Simulation summary

We ran ωB97M-V/C-PCM//B3LYP-D4 on the aqueous oxidation of the Si-Si bond of Si(OH)3-Si(SiH3)3 (a cluster model of silicon) by peracetic acid (3 further explicit waters, etchant at 1 mol/L, multistep oxidation) (remark: this method missed its lab check; in ωB97M-V/SMD it lies below a neighboring minimum, so is no barrier from that side) and found that its relative Gibbs energy of TS2 (hydrogen transfer, 25 °C, separated reactants as zero) is 56.8 kJ mol⁻¹.

When an O atom (neighbours Ga at 1.92 Å (which has 6 O), Ga at 2.04 Å (5 O), In at 2.12 Å (6 O), In at 2.28 Å (6 O)) in amorphous In-Ga-Zn oxide (In:Ga:Zn = 1:4:1) (defect-free, quenched sample 8, 1 eV broadening, energy scale calibrated to ZnO's measured peak) is calculated with r2SCAN with a full core hole (remark: not checked against measurements; a learned potential made the glass), the O K-edge absorption cross section at the 1st of 3 peaks is 1.24 Mb, the peak absorption cross section at the oxygen K edge (2nd peak out of 3) is 0.93 Mb and the maximum cross-section of the 3rd of 3 peaks in the O K-edge absorption spectrum is 1.05 Mb.

When the protolysis reaction Ti(CH3)Cl3(g) + (CH3)3CNH2(g) → Ti((CH3)3CNH)(CH3)Cl2(g) + HCl(g) is calculated with PBE0-D3(BJ)//ωB97X-D3(BJ) (remark: the same calculation in ωB97M-V missed its lab check on transition metals' reaction enthalpies), the H(products) − H(reactants) at 298 K is 55.1 kJ mol⁻¹.

We ran r2SCAN on B on Mg's site next to Na on Mg's site in MgO [Fm-3m] (charge -1, Cs symmetry, local vibrational mode: the 2nd highest of 3) (remark: its lab check passed, but had no case like this) and found that its ¹¹B→¹⁰B isotope shift of the harmonic frequency for the defect's B atom is 25.0 1/cm.

We ran r2SCAN+rVV10 on Co/Cu(111) (single Co adatom, 0.25 ML C) (remark: this method missed its lab check on metal adatoms; functionals disagree on its spin; the added element's arrangement is assumed; one such structure, met by chance) and found that its adsorption energy referenced to the free atom, for the incorporated or reconstructed state is -8.342 eV.

We ran LAK on r2SCAN geometries on a Ga atom (bonded to 4 O; 3.79 Å from the defect) at interstitial H (charge -1; as H on metal; nearest metals In at 1.9 Å, In at 2.0 Å, In at 3.0 Å, Zn at 3.5 Å and Zn at 3.6 Å) in amorphous indium gallium zinc oxide with an atomic ratio of In:Ga:Zn = 2:1:3 (remark: such values missed their lab check; a learned potential made the glass; usually not the lowest form at this charge; includes a lasting rearrangement of the glass) and found that its C_Q (e²qQ/h) of ⁷¹Ga is 11.6 MHz.

When a Pd atom occupying a Zr lattice site in m-zirconium oxide (charge +2, spin 1, about C1 symmetry, nucleus: O with 3 Zr at 2.06 to 2.14 Å, 4.75 Å from the atom with the most spin) is calculated with PBEsol on HSE06 geometries (remark: a lower, rearranged state exists), the ¹⁷O isotropic hyperfine coupling constant is -3.00 MHz, the A_dip(¹⁷O) (A∥ = A_iso + 2A_dip) is -7.29 MHz and the spin density integrated over the atom's Voronoi cell is 0.096 electrons.

When gaseous Rh(acac)Cl2 (acac: acetylacetonate) is calculated with PBE0-D3(BJ)//ωB97X-D3(BJ), the singlet–triplet gap (E_S − E_T) is 14.2 kJ mol⁻¹.

We ran rev-vdW-DF2 on SiH3SiH2SiH2 adsorbed on Si-terminated CoSi2(111) precovered with 4.0 (Cp) per nm² (1.49 nm² cell) (remark: the layer has a lower arrangement that the search missed) and found that its Bader charge on the adsorbate (net) is -0.08 e, its ΔWF on adsorption is 0.15 eV and its highest harmonic wavenumber of the adsorbate is 2152 1/cm.

When interstitially incorporated C close to where the Al2O3 film meets the 4H-SiC(0001) substrate (4.4 Å into amorphous Al2O3 from interface 2 (C face, (000-1), of 4H-SiC), bonded to 1 Al + 2 O at charge +2 and to 3 Al + 1 O at charge -2) is calculated with HSE06 (remark: one site in one model; includes a wider rearrangement of the stack; this method missed its lab check), the +2/0 trap level above the valence band edge of 4H-SiC is 1.51 eV, the +2/0 transition level below the CBM of 4H-SiC is 1.63 eV, the +2/0 trap level above the valence band edge of amorphous Al2O3 is 3.55 eV, the thermodynamic transition level (+2/0), energy below the conduction band minimum of amorphous Al2O3 is 1.89 eV, the 0/-1 trap level above the valence band edge of 4H-SiC is 1.85 eV and the 0/-1 transition level below the CBM of 4H-SiC is 1.29 eV.

When wurtzite Al0.67Sc0.33N(0001) grown on Pt(111) and capped with Au(111), under short-circuit conditions (8 cation planes thick, ordered alloy with zigzag chains of the rarer cation, fcc Pt and fcc Au strained to fit the film, abrupt single-domain model) is calculated with r2SCAN+rVV10 (remark: not checked against measurements), the lower principal strain of the bottom electrode to fit the film (positive if tensile) is 1.3 %, the higher principal strain of the bottom electrode to fit the film (positive if tensile) is 1.8 %, the lower principal strain of the top electrode to fit the film (positive if tensile) is -3.1 % and the higher principal strain of the top electrode to fit the film (positive if tensile) is -2.6 %.

When a Mg–Ti defect pair (Mg_Si–Ti_Si) in 4H-carborundum (4H polytype, charge 0, spin 1, on the quasi-cubic site of Si and the quasi-cubic site of Si, about C1 symmetry, nucleus: Ti with 4 C at 1.91 to 2.03 Å, part of the defect, 4.98 Å from the atom with the most spin) is calculated with PBEsol on HSE06 geometries (remark: not checked against measurements; the ground state is unsure; the sign means little, as η is near 1), the e²qQ/h of ⁴⁷Ti is -17.9 MHz.

We ran HSE06 on a Sc–Sr defect pair (Sc_Hf–Sr_Hf) in orthorhombic hafnium dioxide (HfO2) [Pca2_1, No. 29] (energetically preferred configuration in each charge state) (remark: the pair may not be bound; not checked against measurements) and found that its minimum principal component of the elastic dipole tensor, charge state -3, Fermi level at the valence band maximum (positive for expansion) is 15.2 eV, its second-largest principal value of the elastic dipole tensor P_ij at q = -3 with the Fermi level at the valence band edge (positive sign for expansion) is 24.7 eV and its largest elastic dipole eigenvalue at charge -3, Fermi energy at the valence-band maximum (positive if the lattice expands) is 30.7 eV.

We ran rev-vdW-DF2//r2SCAN+rVV10 on the ligand transfer F* + HCl → Cl* + HF, which hands Cl to a top Zn atom (originally bonded to 4 F and 1 O) on fluorinated w-ZnO(10-10) (11.9 F/nm²) (lateral cell area of 1.34 nm²) (remark: not checked against measurements; the surface is metastable, as it has a lower form) and found that its energy of the most stable bound state found, relative to the separated reactants is -0.91 eV and its ΔE_r from the lowest-energy bound state found to the separated products is 0.39 eV.

We ran r2SCAN on S trapped at a vacancy of N in TaN [P-62m] (remark: not checked against measurements; the small cell strains the interstitial, raising its energy) and found that its log10 of the vacancy-to-host-atom ratio at which half of the sulfur is trapped at 100 °C is -53.6, its log10 of the vacancy-to-host-atom ratio at which half of the sulfur is trapped at 400 °C is -29.5 and its log10 of the vacancy-to-host-atom ratio at which half of the sulfur is trapped at 800 °C is -18.3.

When the reaction Ga-O + NH3 → Ga-NH2 + H-O of one molecule with one Ga-O bond in InGaZnO4 in the amorphous state (at one 1.91 Å bond picked for a low transition state, with the attacked Ga bonded to 5 O, and the leaving O to 2 Ga and 1 In at angles of 104° and 105° to the bond, at the transition state) is calculated with r2SCAN+rVV10 (remark: a learned potential made the glass; other bonds change too), the Ga–O distance (attacked atom to leaving atom) is 2.61 Å, the Ga–N_mol distance at the attacked Ga is 2.01 Å, the internuclear distance r from the transferred H to the N of the attacking molecule is 3.12 Å and the O(leaving)–H(transferred) distance is 0.97 Å.